{"compound": "Ba3Mn2IrO9", "space_group": "R-3m", "method": "r²SCAN+U", "square root of the per-axis mean-square displacement (MSD) of Ba at 0 K [Å]": 0.037, "square root of the per-axis mean-square displacement (MSD) of Mn at 0 K [Å]": 0.035, "square root of the per-axis mean-square displacement (MSD) of Ir at 0 K [Å]": 0.028, "square root of the per-axis mean-square displacement (MSD) of O at 0 K [Å]": 0.057}
{"compound": "zinc-blende BeSe", "space_group": "F-43m", "method": "DFT-r2SCAN", "square root of the per-axis mean-square displacement (MSD) of Be at 0 K [Å]": 0.067, "square root of the per-axis mean-square displacement (MSD) of Se at 0 K [Å]": 0.038}
{"compound": "ScAlWO6", "space_group": "P-31c", "method": "DFT-r2SCAN", "square root of the per-axis mean-square displacement (MSD) of Sc at 0 K [Å]": 0.043, "square root of the per-axis mean-square displacement (MSD) of Al at 0 K [Å]": 0.044, "square root of the per-axis mean-square displacement (MSD) of W at 0 K [Å]": 0.027, "square root of the per-axis mean-square displacement (MSD) of O at 0 K [Å]": 0.052}
{"compound": "DyCo2Ge2", "space_group": "I4/mmm", "method": "DFT-r2SCAN", "square root of the per-axis mean-square displacement (MSD) of Dy at 0 K [Å]": 0.034, "square root of the per-axis mean-square displacement (MSD) of Co at 0 K [Å]": 0.040, "square root of the per-axis mean-square displacement (MSD) of Ge at 0 K [Å]": 0.038}
{"compound": "Hg2BeTe3", "space_group": "Cmc2_1", "method": "r²SCAN+rVV10", "square root of the per-axis mean-square displacement (MSD) of Hg at 0 K [Å]": 0.046, "square root of the per-axis mean-square displacement (MSD) of Be at 0 K [Å]": 0.073, "square root of the per-axis mean-square displacement (MSD) of Te at 0 K [Å]": 0.041}
{"compound": "alpha-cristobalite SiO2", "method": "DFT-r2SCAN", "square root of the per-axis mean-square displacement (MSD) of Si at 0 K [Å]": 0.044, "square root of the per-axis mean-square displacement (MSD) of O at 0 K [Å]": 0.063}
{"compound": "Tl2SiSe3", "space_group": "P-1", "method": "r²SCAN+rVV10", "square root of the per-axis mean-square displacement (MSD) of Tl at 0 K [Å]": 0.050, "square root of the per-axis mean-square displacement (MSD) of Si at 0 K [Å]": 0.051, "square root of the per-axis mean-square displacement (MSD) of Se at 0 K [Å]": 0.051}
{"compound": "CsNiBr3", "space_group": "P6_3/mmc", "method": "r²SCAN+U+rVV10", "square root of the per-axis mean-square displacement (MSD) of Cs at 0 K [Å]": 0.051, "square root of the per-axis mean-square displacement (MSD) of Ni at 0 K [Å]": 0.049, "square root of the per-axis mean-square displacement (MSD) of Br at 0 K [Å]": 0.050}